Simulation summary

r2SCAN meta-GGA gives a neutral Cu-on-Cd antisite in YbCu4Cd (space group F-43m) (24-atom cell, from the pure elements) a formation energy of 0.64 eV. r2SCAN meta-GGA predicts that Si substituting for Ga (site 3 of 3) in Ga3Al5P5As3 (space group Cm) (1 in 6) has a substitution energy of 1.64 eV. r2SCAN meta-GGA predicts that Sc2GeTe (space group R-3m) has a length of lattice vector a of 4.015 angstrom and a unit cell dimension c of 20.12 angstrom. r2SCAN meta-GGA gives Cr3VNb2W2C6 (space group Pm) a formation energy of -0.17 eV atom⁻¹. DD-r2SCANH predicts that a chlorine-for-tellurium substitution (ClTe) in Mo2Se3Te (space group P-6m2) (site fraction 1/6) (remark: doubtful) has a net spin magnetization integrated over the cell of 1 μ_B. DFT-LDA predicts that AlAgZr (space group I4mm) has an electronic DOS in a window of about ±0.2 eV centered on the Fermi energy of 0.494 states/eV per atom and a mean Fermi velocity ⟨vF⟩ of 4.355 10⁵ m/s. DFT-LDA predicts that a neutral vacant aluminum site (VAl) in Al2InBN4 (space group P-42m) (64-atom cell, chemical potentials of the pure elements) (remark: doubtful: it includes the strain energy of another functional's geometry) has a formation energy of 7.70 eV. r2SCAN meta-GGA predicts that a neutral magnesium antisite on the strontium site (MgSr) in TaMgSrBaO6 (space group F-43m) (40-site supercell) has an electronic DOS in a window of about ±0.4 eV centered on the Fermi energy of 0.692 states/eV per atom. HSE06 hybrid DFT predicts that CrMoV2 (space group Fm-3m) (remark: doubtful: it includes the strain energy of another functional's geometry) has a formation energy of 0.19 eV atom⁻¹. HISS gives a neutral vacant strontium site (VSr) in Pd3SrSi (space group P4/nmm) (40-site supercell) an electronic DOS in a window of about ±0.4 eV centered on the Fermi energy of 0.307 states/eV per atom. r2SCAN+D3(BJ) predicts that LiNaSeO4 (space group I-4) has a calculated Eg (direct) of 5.119 eV. DFT (PBEsol) gives the (0 0 1) facet of AlIn2 (space group C2/c) (11.1 Å thick layer) (remark: doubtful) an electronic DOS in a window of about ±0.2 eV centered on the Fermi energy of 0.476 states/eV per atom. SOGGA gives a gallium-for-aluminum substitution (GaAl) (13-fold site) in Al16Ir7Ti6 (space group Fm-3m) (site fraction 1/16) (remark: doubtful) an electronic DOS in a window of about ±0.4 eV centered on the Fermi energy of 0.536 states/eV per atom. PET-OMat-S (machine-learned potential) gives Ir3RuNb2 (space group P2/m) a V/N of 15.5 Å³/atom. r2SCAN meta-GGA predicts that a tin-for-cobalt substitution (SnCo) in delafossite CoPdO2 (space group R-3m) (site fraction 1/7) has a length of lattice vector a of 2.874 angstrom, a unit cell dimension c of 17.96 angstrom, a mean distance between the dopant and its 6 nearest neighbours of 2.038 angstrom and a relative change in volume per atom of 4.675 %. r2SCAN meta-GGA gives a neutral Se-on-S antisite (site 4 of 5) in Mg2Pb5S5Se2 (space group Cm) (42-atom cell, from the pure elements) a formation energy of 0.13 eV. PET-OMat-S (machine-learned potential) gives a neutral La vacancy in LaPd4Ag2 (space group I4/mmm) (28-atom cell, from the pure elements) a formation energy of 4.96 eV. HSE06 hybrid DFT gives a scandium-for-iridium substitution (ScIr) in IrGe4 (space group P3121) (with 11.1% scandium) (remark: doubtful: the cell isn't fully relaxed) an electronic DOS in a window of about ±0.4 eV centered on the Fermi energy of 0.209 states/eV per atom. WC gives the (1 0 0) facet of TlHgCl (space group P4/nmm) (6.5 Å thick layer) a conduction band minimum below the vacuum level of 3.55 eV. r2SCAN+SOC predicts that the (11-20) facet of Ta2BP (space group P63/mmc) (5.0 Å thick layer) has an electronic DOS in a window of about ±0.2 eV centered on the Fermi energy of 0.427 states/eV per atom. HSE06 hybrid DFT gives the (11-20) facet of GaTi6C (space group R-3) (11.6 Å thick layer) an electronic DOS in a window of about ±0.2 eV centered on the Fermi energy of 0.603 states/eV per atom. DFT (PBEsol) gives the neutral sulfur self-interstitial (S_i) in Hg4CdSSe4 (space group Imm2) (30-atom cell, chemical potentials of the pure elements) a formation energy of 1.15 eV. N12 predicts that the (0 1 0) facet of Ni2Pd4Ge2Si (space group Amm2) (16.3 Å thick layer) (remark: doubtful: it includes the strain energy of another functional's geometry) has a γ_surf of 1.76 J/m2. DFT-LDA gives Al2MoTi3 (space group P-3m1) an electronic DOS in a window of about ±0.2 eV centered on the Fermi energy of 0.455 states/eV per atom. HSE06 hybrid DFT predicts that the (1 0 0) facet of SnNbTa (space group I4mm) (8.8 Å thick layer) has a work function Φ of 3.95 eV. vdW-DF2 predicts that the (1 0 1) facet of Ni5PdPt4 (space group P4/mmm) (10.6 Å thick layer) has a magnetization M of 0.50 μB per atom. DFT-LDA gives Na6AsPS8 (space group Pm) a R(589 nm) of 14.47 %, a refractive index at a wavelength of 589 nm of 2.228, a k at 589 nm of 0.002, a refractive index at a wavelength of 193 nm of 2.055 and a k at 193 nm of 1.508. PBEsol+D3 predicts that GaBAl3N5 (space group Cm) has a me* of 0.38 m_0. PBEsol+D3 gives GeSeTe (space group I212121) (remark: doubtful: it relaxed to a cell whose proportions differ from the given one's by over 8%) a calculated bandgap of 0.00 eV. DFT (PBEsol) predicts that a neutral B vacancy in BaB6 (space group Pm-3m) (28-atom cell) has an average nearest-neighbor outward relaxation at the defect site of 0.083 angstrom and a max. displacement of host atoms of 0.139 angstrom. r2SCAN+rVV10 predicts that a sheet of MnS2 (space group P-3m1) (1 layer) has an ionization potential of 5.99 eV. PBEsol+D3(BJ) predicts that a sheet of H4Al2Si2O9 (space group P1) (1 layer) (remark: doubtful) has an ionization potential of 8.05 eV.